DFT results

compound	symmetry	expt.	theory	result
copper sulfate (CuSO4)	P-42c, #112	CuSO4 (Pnma): refractive index 1.733 (at 589 nm, 298 K)	r2SCAN shifted to the HSE06 gap	refractive index n (λ → ∞) 1.83; high-frequency relative permittivity 3.33; real part of the complex refractive index at 589 nm 1.93; optical anisotropy Δn in the long-wavelength limit 0.069; optical anisotropy Δn (589 nm) 0.097; Vd 8.6
MgTl2Te2	Ibam, #72	-	r2SCAN+rVV10 shifted to the HSE06 gap	refractive index n (λ → ∞) 3.10; high-frequency relative permittivity 9.61; real part of the complex refractive index at 589 nm 3.90; optical anisotropy Δn in the long-wavelength limit 0.211; optical anisotropy Δn (589 nm) 0.424; photon energy at which the direct absorption coefficient reaches 1 μm⁻¹ 1.83 eV
GaCsCl3	P-1, #2	-	r2SCAN+rVV10 shifted to the HSE06 gap	refractive index n (λ → ∞) 1.73; high-frequency relative permittivity 2.99; real part of the complex refractive index at 589 nm 1.76; optical anisotropy Δn in the long-wavelength limit 0.022; optical anisotropy Δn (589 nm) 0.029; Vd 34
PdSCl4	C2/c, #15	-	r2SCAN+rVV10 shifted to the HSE06 gap	refractive index n (λ → ∞) 1.82; high-frequency relative permittivity 3.32; real part of the complex refractive index at 589 nm 1.48; optical anisotropy Δn in the long-wavelength limit 0.238; optical anisotropy Δn (589 nm) 0.492; photon energy at which the direct absorption coefficient reaches 1 μm⁻¹ 1.38 eV
USc2K3Se6	C2/m, #12	-	r2SCAN+rVV10 shifted to the HSE06 gap	refractive index n (λ → ∞) 2.59; high-frequency relative permittivity 6.70; real part of the complex refractive index at 589 nm 2.12; optical anisotropy Δn in the long-wavelength limit 0.488; optical anisotropy Δn (589 nm) 0.326; photon energy at which the direct absorption coefficient reaches 1 μm⁻¹ 1.15 eV
Rb3AgGe4	Pmmn	-	r2SCAN shifted to the HSE06 gap	refractive index n (λ → ∞) 2.84; high-frequency relative permittivity 8.06; real part of the complex refractive index at 589 nm 3.62; optical anisotropy Δn in the long-wavelength limit 0.529; optical anisotropy Δn (589 nm) 1.004; photon energy at which the direct absorption coefficient reaches 1 μm⁻¹ 1.84 eV
gadolinium vanadate (GdVO4)	I41/amd, #141	-	r2SCAN shifted to the HSE06 gap	refractive index n (λ → ∞) 2.05; high-frequency relative permittivity 4.20; real part of the complex refractive index at 589 nm 2.10; optical anisotropy Δn in the long-wavelength limit 0.161; optical anisotropy Δn (589 nm) 0.175; Vd 28
PaLaCa2N4	P2/m, #10	-	r2SCAN shifted to the HSE06 gap	refractive index n (λ → ∞) 2.55; high-frequency relative permittivity 6.50; real part of the complex refractive index at 589 nm 2.79; optical anisotropy Δn in the long-wavelength limit 0.195; optical anisotropy Δn (589 nm) 0.231; photon energy at which the direct absorption coefficient reaches 1 μm⁻¹ 2.34 eV
ordered SrTe0.5Se0.5	P4/mmm, #123	-	r2SCAN+rVV10 shifted to the HSE06 gap	refractive index n (λ → ∞) 2.26; high-frequency relative permittivity 5.10; real part of the complex refractive index at 589 nm 2.40; optical anisotropy Δn in the long-wavelength limit 0.006; optical anisotropy Δn (589 nm) 0.011; photon energy at which the direct absorption coefficient reaches 1 μm⁻¹ 3.33 eV
UNa4S5	I4/m, #87	-	r2SCAN shifted to the HSE06 gap	refractive index n (λ → ∞) 2.37; high-frequency relative permittivity 5.59; real part of the complex refractive index at 589 nm 2.85; optical anisotropy Δn in the long-wavelength limit 0.009; optical anisotropy Δn (589 nm) 0.320; photon energy at which the direct absorption coefficient reaches 1 μm⁻¹ 2.18 eV
Sn2InNaBr8	P2/m, #10	-	r2SCAN+rVV10 shifted to the HSE06 gap	refractive index n (λ → ∞) 2.18; high-frequency relative permittivity 4.76; real part of the complex refractive index at 589 nm 2.38; optical anisotropy Δn in the long-wavelength limit 0.048; optical anisotropy Δn (589 nm) 0.118; photon energy at which the direct absorption coefficient reaches 1 μm⁻¹ 2.42 eV
Rb3OBr	Pm-3m, #221	-	r2SCAN+rVV10 shifted to the HSE06 gap	refractive index n (λ → ∞) 1.67; high-frequency relative permittivity 2.78; real part of the complex refractive index at 589 nm 1.68; photon energy at which the direct absorption coefficient reaches 1 μm⁻¹ 1.64 eV; calculated energy difference ΔE (absorption onset minus band gap) 0.03 eV; photon energy at which the direct absorption coefficient reaches 10 μm⁻¹ 5.59 eV
Cs2CuCl5	I4mm	-	r2SCAN+rVV10 shifted to the HSE06 gap	refractive index n (λ → ∞) 2.36; high-frequency relative permittivity 5.57; real part of the complex refractive index at 589 nm 1.03; optical anisotropy Δn in the long-wavelength limit 0.520; optical anisotropy Δn (589 nm) 0.411; photon energy at which the direct absorption coefficient reaches 1 μm⁻¹ 1.34 eV
In3NaS5	Pbam, #55	-	r2SCAN shifted to the HSE06 gap	refractive index n (λ → ∞) 2.57; high-frequency relative permittivity 6.59; real part of the complex refractive index at 589 nm 2.77; optical anisotropy Δn in the long-wavelength limit 0.010; optical anisotropy Δn (589 nm) 0.032; photon energy at which the direct absorption coefficient reaches 1 μm⁻¹ 2.57 eV
Cu17Ca7O24	Pm, #6	-	r2SCAN shifted to the HSE06 gap	refractive index n (λ → ∞) 2.41; high-frequency relative permittivity 5.79; real part of the complex refractive index at 589 nm 2.64; optical anisotropy Δn in the long-wavelength limit 1.047; optical anisotropy Δn (589 nm) 1.437; photon energy at which the direct absorption coefficient reaches 1 μm⁻¹ 3.12 eV
KNbB2O6	Pmn21	-	r2SCAN shifted to the HSE06 gap	refractive index n (λ → ∞) 1.76; high-frequency relative permittivity 3.09; real part of the complex refractive index at 589 nm 1.79; optical anisotropy Δn in the long-wavelength limit 0.034; optical anisotropy Δn (589 nm) 0.038; Vd 33
cadmium tellurate (CdTeO4)	P2/c, #13	-	r2SCAN shifted to the HSE06 gap	refractive index n (λ → ∞) 1.99; high-frequency relative permittivity 3.97; real part of the complex refractive index at 589 nm 2.06; optical anisotropy Δn in the long-wavelength limit 0.060; optical anisotropy Δn (589 nm) 0.064; photon energy at which the direct absorption coefficient reaches 1 μm⁻¹ 3.02 eV
cubic perovskite silver niobate	-	-	r2SCAN shifted to the HSE06 gap	refractive index n (λ → ∞) 2.42; high-frequency relative permittivity 5.84; real part of the complex refractive index at 589 nm 2.56; Vd 12; photon energy at which the direct absorption coefficient reaches 1 μm⁻¹ 3.02 eV; calculated energy difference ΔE (absorption onset minus band gap) 0.30 eV
NpCeNa2Te4	P2/m, #10	-	r2SCAN+rVV10 shifted to the HSE06 gap	refractive index n (λ → ∞) 2.60; high-frequency relative permittivity 6.78; real part of the complex refractive index at 589 nm 3.20; optical anisotropy Δn in the long-wavelength limit 0.261; optical anisotropy Δn (589 nm) 0.878; photon energy at which the direct absorption coefficient reaches 1 μm⁻¹ 1.65 eV
MoWBa2O8	I-4, #82	-	r2SCAN shifted to the HSE06 gap	refractive index n (λ → ∞) 1.91; high-frequency relative permittivity 3.64; real part of the complex refractive index at 589 nm 1.94; optical anisotropy Δn in the long-wavelength limit 0.025; optical anisotropy Δn (589 nm) 0.027; Vd 37
TbSmNa2Se4	P2/m, #10	-	r2SCAN+rVV10 shifted to the HSE06 gap	refractive index n (λ → ∞) 2.39; high-frequency relative permittivity 5.71; real part of the complex refractive index at 589 nm 2.56; optical anisotropy Δn in the long-wavelength limit 0.138; optical anisotropy Δn (589 nm) 0.190; photon energy at which the direct absorption coefficient reaches 1 μm⁻¹ 3.39 eV
LaAuS2	Pnnm	-	r2SCAN+rVV10 shifted to the HSE06 gap	refractive index n (λ → ∞) 2.62; high-frequency relative permittivity 6.89; real part of the complex refractive index at 589 nm 2.89; optical anisotropy Δn in the long-wavelength limit 0.195; optical anisotropy Δn (589 nm) 0.324; photon energy at which the direct absorption coefficient reaches 1 μm⁻¹ 2.36 eV
HfCu2Ba2Se5	C2/m, #12	-	r2SCAN+rVV10 shifted to the HSE06 gap	refractive index n (λ → ∞) 2.84; high-frequency relative permittivity 8.07; real part of the complex refractive index at 589 nm 3.09; optical anisotropy Δn in the long-wavelength limit 0.260; optical anisotropy Δn (589 nm) 0.504; photon energy at which the direct absorption coefficient reaches 1 μm⁻¹ 1.05 eV
Bi2Mg2KRb	P4mm, #99	-	r2SCAN shifted to the HSE06 gap with spin–orbit coupling	refractive index n (λ → ∞) 3.08; high-frequency relative permittivity 9.49; real part of the complex refractive index at 589 nm 3.55; optical anisotropy Δn in the long-wavelength limit 0.193; optical anisotropy Δn (589 nm) 0.158; photon energy at which the direct absorption coefficient reaches 1 μm⁻¹ 0.65 eV